{"formula": "rhombohedral zinc hexafluorostannate", "sg": "No. 148", "xc": "r2SCAN+U", "bulk modulus K [GPa]": 26}